Calculated properties

monolayer MgBr2 on monolayer HfSe2 in antiparallel AbC AcB stacking, registry given bottom first, anions in caps, strained to a shared lattice constant a
functional: r2SCAN+rVV10
remark: not checked against measurements
E_VBM(Γ) − E_vac (top side): -5.868 eV
layer 1 character of the valence-band maximum (bottom layer = 1): 100 %
layer 2 character of the valence-band maximum (bottom layer = 1): 0.00 %
CBM energy at the M point referenced to the top-surface vacuum level: -4.841 eV
proportion of the conduction-band-edge state localised in layer 1 from the bottom: 100 %
proportion of the conduction-band-edge state localised in layer 2 from the bottom: 0.00 %

bulkward diffusion of H at tetragonal-phase MoSi2(110) (Mo/Si termination), 1.9 H atoms per nm², from the lowest-energy adsorption site to the lowest-energy subsurface site at depth ≤ 2.15 Å
functional: RPBE on rescaled rev-vdW-DF2 geometries
remark: not checked against measurements
overall barrier height excluding zero-point energy: 1.29 eV

tetragonal strontium titanium trioxide, substitutional Cu impurity at the Ti site, μ_tot(q = -1) = 2 μB, μ_tot(q = -2) = 1 μB
functional: HSE06 + one-dimensional multiphonon theory
remark: depends on the cell's size; may include a distortion of the host itself; from an extrapolated curve; depends on where the coupling is taken; such values missed their lab check badly, and real capture can be far faster
σ_n(T = 300 K) for direct multiphonon capture of an electron at a defect of charge -1: 1.6e-18 cm²
σ_n(T = 150 K) for direct multiphonon capture of an electron at a defect of charge -1: 5.8e-19 cm²
σ_n(T = 450 K) for direct multiphonon capture of an electron at a defect of charge -1: 4.7e-18 cm²
C_n (300 K, direct multiphonon capture, defect charge q = -1 before capture): 1.9e-11 cm³/s
local Arrhenius activation energy of the electron-capture cross-section σ_n at about 300 K, trap charge -1 before capture: 0.06 eV

a-InZnO (In:Zn = 5:1), In atom (bonded to 5 O; 3.79 Å from the defect) at an O vacancy (charge 0; the missing O was bonded to 3 In; nearest metals In at 1.7 Å, In at 1.8 Å, In at 2.1 Å, In at 3.5 Å and In at 3.8 Å)
functional: r²SCAN
remark: such values missed their lab check, which had only other elements; a learned potential made the glass; it may ionize in a larger cell
indium-115 quadrupolar coupling C_Q: 238 MHz
asymmetry η_Q of the quadrupole coupling tensor: 0.25

CH3 on Al/Rh-terminated RhAl(110) with 15.8 preadsorbed Al atoms/nm², surface cell area 1.01 nm²
functional: r2SCAN+rVV10//rev-vdW-DF2
remark: the same calculation in rev-vdW-DF2 missed its lab check on clean surfaces; the surface itself rearranges
E_ad (negative = bound): -2.13 eV
shift in adsorption energy vs. the clean surface (positive if weaker): -0.23 eV

amorphous SiO2 with 4.1 OH per nm², etch step (*O)2SiF2 + HF(g) + NH3(g) → (*O)SiF3 + *OH + NH3(g) (HF breaking the Si-O back bond, with NH3 as the proton's relay; once the site has reacted with 1 HF), at a site where one Si atom starts bonded to F at 1.57, F at 1.57, O at 1.61, O at 1.61 Å, 1.45 nm² cell
functional: transition-state theory on rev-vdW-DF2//r2SCAN+rVV10
remark: r2SCAN+rVV10 missed its lab check on barriers; one patch of a glass that a learned potential made; one site of one small amorphous model; the products lie above the transition state; the surface is metastable, as it has a lower form
log10 of the rate constant (s⁻¹) from the adsorbed state at 25 °C: 0.0
log10 of the rate constant (s⁻¹) from the adsorbed state at 250 °C: 5.6
log10 of the rate constant (s⁻¹) from the adsorbed state at 600 °C: 8.5

O vacancy holding one H in amorphous In-W oxide (In:W = 14:1), total charge -1, r(In–H) = 1.69 Å, r(H···O) = 2.49 Å to the nearest O
functional: r²SCAN
remark: a learned potential made the glass; this method's wavenumbers just missed their lab check
highest harmonic vibrational frequency of H: 1869 cm⁻¹
Bader charge of H: -0.35 e

magnesium at the Σ9 (114)[1-10] symmetric tilt grain boundary in fcc iridium, 1 solute atom per 1.25 nm²
functional: r²SCAN
remark: not checked against measurements; the parted cell's thin grains changed as it relaxed
energy change on moving the solute from a substitutional site in bulk Ir to its most stable site on either fracture surface: -1.43 eV

gaseous MgCp2, name: bis(cyclopentadienyl)magnesium
functional: binary-encounter-Bethe (BEB) theory on G0W0 levels//ωB97X-D3(BJ)
remark: this method missed its lab check
peak electron-impact total ionization cross section (TICS): 26.9 Å²

α-diarsenic tritelluride (space group C2/m, no. 12), substitutional Be impurity at the As site, at the 4i position with 6 Te nearest neighbours at 2.87 Å on average
functional: r2SCAN+rVV10
remark: this charge state isn't settled
nearest-neighbour distance d_NN of Be (neighbour: Te), charge -1: 2.43 angstrom
displacement of Be from the lattice site in charge state -1: 0.80 angstrom

surface reaction SiH2I2(a) → SiHI2(a) + H(a) on the Si termination of NbSi2(10-12) in the presence of 13.7 preadsorbed Si atoms per nm², surface cell area 1.53 nm²
functional: harmonic transition-state theory on r2SCAN+rVV10//rev-vdW-DF2
remark: the same calculation in rev-vdW-DF2 missed its lab check on clean surfaces' barriers; the layer has a lower arrangement that the search missed
log₁₀ of the forward rate constant k_f (s⁻¹) at 200 °C: 7.2
log₁₀ of the forward rate constant k_f (s⁻¹) at 300 °C: 8.1
log₁₀ of the forward rate constant k_f (s⁻¹) at 400 °C: 8.7
base-10 logarithm of the per-site reverse rate constant in s⁻¹ at 300 °C and unit coverages: -1.2
log10 of the fraction of gas-phase collisions with the surface that lead to reaction at 300 °C: -3.6

gaseous CrOBr2, name: dibromooxochromium
functional: binary-encounter-Bethe (BEB) theory on G0W0 levels//ωB97X-D3(BJ)
remark: not checked against measurements
Maxwell-averaged electron ionisation rate coefficient ⟨σv⟩ at T_e = 2 eV: 3.1e-16 m³/s
Maxwell-averaged electron ionisation rate coefficient ⟨σv⟩ at T_e = 3 eV: 2.8e-15 m³/s
Maxwell-averaged electron ionisation rate coefficient ⟨σv⟩ at T_e = 5 eV: 1.9e-14 m³/s
Maxwell-averaged electron ionisation rate coefficient ⟨σv⟩ at T_e = 10 eV: 9.4e-14 m³/s